First-principles data

crystal	case	functional	remark	ΔG°(25 °C) [kJ/mol]
aqueous conversion of [Co(C4H4O6)(H2O)4]⁺ (octahedral, singlet, ligand bound by 1 alcohol O and 1 carboxyl O, protonated at alcohol O and carboxyl O) to [Co(C4H5O6)(OH)(H2O)3]⁺ (octahedral, quintet, ligand bound by 1 alcohol OH and 1 carboxyl O, protonated at alcohol O, carboxyl O and coordinated alcohol O)	balanced by liquid water; ligand, in any protonation state: L-tartrate	ωB97M-V/SMD//B3LYP-D4 with no outer waters	not checked against measurements	47.5
the aqueous conversion of [Ru(HO2)2(H2O)4]²⁺ (octahedral, singlet, ligand bound by 2 O, protonated at O ×2) to [Ru(HO2)2(H2O)4]²⁺ (octahedral, triplet, ligand bound by 2 O, protonated at O ×2)	ligand, in any protonation state: peroxide	r2SCAN-D4/SMD//B3LYP-D4 with no outer waters	not checked against measurements	25.9
aqueous conversion of [CeF4(H2O)4] (dodecahedral, singlet) to [CeF4(H2O)2] (octahedral, singlet)	atom balance closed with H2O(liq)	LC-ωPBE-D3(BJ)/SMD//B3LYP-D4 with no outer waters	not checked against measurements	-25.4
the aqueous conversion of [ZnCl3(H2O)]⁻ (tetrahedral, singlet) to [ZnCl3(H2O)2]⁻ (trigonal bipyramidal, singlet)	balanced by liquid water	LC-ωPBE-D3(BJ)/SMD//B3LYP-D4 with no outer waters	not checked against measurements	23.7
aqueous conversion of [SnF2(H2O)4]²⁺ (octahedral, singlet) to [SnF2(H2O)5]²⁺ (pentagonal bipyramidal, singlet)	atom balance closed with H2O(liq)	PBE0-D3(BJ)/SMD//B3LYP-D4 with no outer waters	not checked against measurements	15.3
aqueous conversion of [InCl3(H2O)3] (distorted octahedral, singlet) to [InCl3(H2O)] (tetrahedral, singlet)	atom balance closed with H2O(liq)	ωB97M-V/SMD//B3LYP-D4 with no outer waters	not checked against measurements	13.6
aqueous conversion of [RuO2F2(OH)]⁻ (trigonal bipyramidal, triplet) to [RuO2F2(OH)]⁻ (trigonal bipyramidal, singlet)	-	PBE0-D3(BJ)/SMD//B3LYP-D4 with no outer waters	not checked against measurements	13.2
the aqueous conversion of [Sn(OH)5(H2O)]⁻ (octahedral, singlet) to [Sn(OH)5]⁻ (trigonal bipyramidal, singlet)	balanced by liquid water	ωB97M-V/SMD//B3LYP-D4 with no outer waters	not checked against measurements	-1.7
aqueous conversion of [Ti(PO4)(OH)3(H2O)]²⁻ (octahedral, singlet, ligand bound by 2 phosphoryl O) to [Ti(PO4)(OH)3]²⁻ (trigonal bipyramidal, singlet, ligand bound by 2 phosphoryl O)	balanced by liquid water; ligand, in any protonation state: phosphate	ωB97M-V/SMD//B3LYP-D4 with 12 explicit outer waters and a learned potential's vibrations	not checked against measurements; unsure by about 10 kJ/mol	13.0
aqueous conversion of [Fe(C2H6O2)(H2O)4]³⁺ (octahedral, sextet, ligand bound by 2 alcohol OH, protonated at coordinated alcohol O ×2) to [Fe(C2H6O2)(H2O)6]³⁺ (pentagonal bipyramidal, sextet, ligand bound by 1 alcohol OH, protonated at alcohol O and coordinated alcohol O)	balanced by liquid water; ligand, in any protonation state: ethylene glycol	ωB97M-V/SMD//B3LYP-D4 with no outer waters	not checked against measurements	31.5
the aqueous conversion of [NbO(NH2OH)(OH)3(H2O)] (distorted octahedral, singlet, ligand bound by 1 O on N, protonated at amine N) to [NbO(NH2O)(OH)2] (trigonal bipyramidal, singlet, ligand bound by 1 O on N and 1 amine N)	balanced by liquid water; ligand, in any protonation state: hydroxylamine	ωB97M-V/SMD//B3LYP-D4 with no outer waters	not checked against measurements	-8.4
aqueous conversion of [Cu(CN)2(H2O)2]⁻ (roughly seesaw, singlet, ligand bound by 2 C) to [Cu(CN)2(H2O)]⁻ (T-shaped, singlet, ligand bound by 2 C)	balanced by liquid water; ligand, in any protonation state: cyanide	r2SCAN-D4/SMD//B3LYP-D4 with no outer waters	not checked against measurements	-7.2
aqueous conversion of C5H2F6O2 (singlet, closed by a hydrogen bond from an acidic OH to another of its oxygens, protonated at carbonyl O) to C5H2F6O2 (singlet, protonated at C)	ligand, in any protonation state: hexafluoroacetylacetonate	PBE0-D3(BJ)/SMD//B3LYP-D4 with no outer waters	not checked against measurements	18.6
aqueous conversion of [Pb(C2H3O2)(H2O)3]⁺ (roughly square pyramidal, singlet, ligand bound by 2 carboxyl O) to [Pb(C2H3O2)(H2O)4]⁺ (square pyramidal, singlet, ligand bound by 1 carboxyl O)	balanced by liquid water; ligand, in any protonation state: acetate	PBE0-D3(BJ)/SMD//B3LYP-D4 with no outer waters	not checked against measurements	13.2
the aqueous conversion of [Ca(C2H4NO2)(H2O)5]⁺ (pentagonal bipyramidal, singlet, ligand bound by 2 carboxyl O) to [Ca(C2H4NO2)(H2O)6]⁺ (capped trigonal prismatic, singlet, ligand bound by 1 carboxyl O)	balanced by liquid water; ligand, in any protonation state: glycinate	LC-ωPBE-D3(BJ)/SMD//B3LYP-D4 with no outer waters	not checked against measurements	7.4
aqueous conversion of [Sr(C6H5O7)(H2O)5]⁻ (dodecahedral, singlet, ligand bound by 1 alcohol OH and 2 carboxyl O, protonated at coordinated alcohol O) to [Sr(C6H5O7)(H2O)5]⁻ (dodecahedral, singlet, ligand bound by 3 carboxyl O, protonated at alcohol O)	ligand, in any protonation state: citrate	LC-ωPBE-D3(BJ)/SMD//B3LYP-D4 with no outer waters	not checked against measurements	19.8
the aqueous conversion of [TiF(OH)3(H2O)2] (distorted octahedral, singlet) to [TiF(OH)3(H2O)] (trigonal bipyramidal, singlet)	balanced by liquid water	LC-ωPBE-D3(BJ)/SMD//B3LYP-D4 with no outer waters	not checked against measurements	-10.2
aqueous conversion of [Zr(C5H7O2)(OH)(H2O)4]²⁺ (pentagonal bipyramidal, singlet, ligand bound by 2 carbonyl O) to [Zr(C5H7O2)(OH)(H2O)5]²⁺ (dodecahedral, singlet, ligand bound by 2 carbonyl O)	balanced by liquid water; ligand, in any protonation state: acetylacetonate	r2SCAN-D4/SMD//B3LYP-D4 with no outer waters	not checked against measurements	7.9
the aqueous conversion of [Sc(HO2)3(H2O)3] (distorted dodecahedral, singlet, ligand bound by 3 O and 2 OH, protonated at O and coordinated O ×2) to [Sc(HO2)3(H2O)2] (pentagonal bipyramidal, singlet, ligand bound by 3 O and 2 OH, protonated at O and coordinated O ×2)	balanced by liquid water; ligand, in any protonation state: peroxide	r2SCAN-D4/SMD//B3LYP-D4 with no outer waters	not checked against measurements	0.0
aqueous conversion of [CrF4(OH)(H2O)]²⁻ (octahedral, quartet) to [CrF4(OH)]²⁻ (square pyramidal, quartet)	atom balance closed with H2O(liq)	r2SCAN-D4/SMD//B3LYP-D4 with no outer waters	not checked against measurements	24.4
aqueous conversion of [Ga(C2H6O2)(H2O)4]³⁺ (octahedral, singlet, ligand bound by 2 alcohol OH, protonated at coordinated alcohol O ×2) to [Ga(C2H6O2)(H2O)5]³⁺ (octahedral, singlet, ligand bound by 1 alcohol OH, protonated at alcohol O and coordinated alcohol O)	balanced by liquid water; ligand, in any protonation state: ethylene glycol	ωB97M-V/SMD//B3LYP-D4 with 12 explicit outer waters and a learned potential's vibrations	not checked against measurements; unsure by about 10 kJ/mol	12.0
aqueous conversion of [AsCl2(OH)2]⁻ (seesaw, singlet) to [AsOCl2]⁻ (trigonal pyramidal, singlet)	atom balance closed with H2O(liq)	ωB97M-V/SMD//B3LYP-D4 with no outer waters	not checked against measurements	18.0
aqueous conversion of [Co(C2H3O3)(H2O)4]⁺ (octahedral, quartet, ligand bound by 1 alcohol OH and 1 carboxyl O, protonated at coordinated alcohol O) to [Co(C2H3O3)(H2O)3]⁺ (trigonal bipyramidal, quartet, ligand bound by 1 alcohol OH and 1 carboxyl O, protonated at coordinated alcohol O)	balanced by liquid water; ligand, in any protonation state: glycolate	PBE0-D3(BJ)/SMD//B3LYP-D4 with no outer waters	not checked against measurements	12.6
aqueous conversion of [Cu(H2O)4]⁺ (tetrahedral, singlet) to [Cu(H2O)2]⁺ (linear, singlet)	atom balance closed with H2O(liq)	r2SCAN-D4/SMD//B3LYP-D4 with no outer waters	not checked against measurements	0.8
aqueous conversion of [Fe(C2H6O7P2)(H2O)4] (octahedral, quintet, ligand bound by 2 phosphoryl O, protonated at alcohol O and phosphoryl O ×2) to [Fe(C2H6O7P2)(H2O)3] (octahedral, quintet, ligand bound by 1 alcohol OH and 2 phosphoryl O, protonated at coordinated alcohol O and phosphoryl O ×2)	balanced by liquid water; ligand, in any protonation state: 1-hydroxyethane-1,1-diphosphonate	r2SCAN-D4/SMD//B3LYP-D4 with no outer waters	not checked against measurements	8.6
aqueous conversion of [Hg(C2O4)(H2O)3] (distorted square pyramidal, singlet, ligand bound by 2 carboxyl O) to [Hg(C2HO4)(OH)(H2O)] (T-shaped, singlet, ligand bound by 1 carboxyl O, protonated at carboxyl O)	balanced by liquid water; ligand, in any protonation state: oxalate	ωB97M-V/SMD//B3LYP-D4 with no outer waters	not checked against measurements	2.3
aqueous conversion of [CeCl2(H2O)6]²⁺ (square antiprismatic, singlet) to [CeCl2(H2O)7]²⁺ (tricapped trigonal prismatic, singlet)	atom balance closed with H2O(liq)	LC-ωPBE-D3(BJ)/SMD//B3LYP-D4 with no outer waters	not checked against measurements	15.8
aqueous conversion of [Cu(C7H3NO4)(H2O)2] (square pyramidal, doublet, ligand bound by 2 carboxyl O and 1 ring N) to [Cu(C7H3NO4)(H2O)3] (octahedral, doublet, ligand bound by 2 carboxyl O and 1 ring N)	balanced by liquid water; ligand, in any protonation state: dipicolinate	ωB97M-V/SMD//B3LYP-D4 with 12 explicit outer waters and a learned potential's vibrations	not checked against measurements; unsure by about 10 kJ/mol	1.0
aqueous conversion of [Hf(NH2O)(OH)3(H2O)2] (distorted pentagonal bipyramidal, singlet, ligand bound by 1 O on N and 1 amine N) to [Hf(NH2OH)(OH)4(H2O)] (octahedral, singlet, ligand bound by 1 O on N, protonated at amine N)	balanced by liquid water; ligand, in any protonation state: hydroxylamine	r2SCAN-D4/SMD//B3LYP-D4 with no outer waters	not checked against measurements	-2.4
aqueous conversion of [Mg(SO4)(H2O)5] (octahedral, singlet, ligand bound by 1 sulfuryl O) to [Mg(SO4)(H2O)4] (octahedral, singlet, ligand bound by 2 sulfuryl O)	balanced by liquid water; ligand, in any protonation state: sulfate	PBE0-D3(BJ)/SMD//B3LYP-D4 with no outer waters	not checked against measurements	11.3
aqueous conversion of [Fe(C4H4O5)(H2O)4]⁺ (octahedral, sextet, ligand bound by 1 alcohol O and 1 carboxyl O, protonated at carboxyl O) to [Fe(C4H5O5)(OH)(H2O)3]⁺ (octahedral, sextet, ligand bound by 1 alcohol OH and 1 carboxyl O, protonated at carboxyl O and coordinated alcohol O)	balanced by liquid water; ligand, in any protonation state: L-malate	r2SCAN-D4/SMD//B3LYP-D4 with no outer waters	not checked against measurements	20.7
aqueous conversion of [Fe(C6H5O7)(OH)(H2O)2]⁻ (octahedral, sextet, ligand bound by 1 alcohol O and 2 carboxyl O, protonated at carboxyl O) to [Fe(C6H5O7)(OH)(H2O)2]⁻ (octahedral, sextet, ligand bound by 1 alcohol OH and 2 carboxyl O, protonated at coordinated alcohol O)	ligand, in any protonation state: citrate	ωB97M-V/SMD//B3LYP-D4 with no outer waters	not checked against measurements	4.9